r²SCAN ΔSCF gives interstitial Ir (Irᵢ) in 4H-SiC (4H polytype, charge -1, atom: Ir with 4 C at 2.02 to 2.24 Å and 6 Si at 2.15 to 2.59 Å, part of the defect) (remark: such values missed their lab check, which had only other elements; the frozen core may make Ir's shifts too large) an Ir 4f core-level binding energy shift relative to substitutional Ir on the Si site in charge state +1 of -2.65 eV, an Ir 4f initial-state CLS vs. Ir_Si (q = +1) of -2.62 eV and a final-state relaxation contribution to the Ir 4f BE shift (reference: Ir on the Si sublattice at charge +1) of -0.03 eV.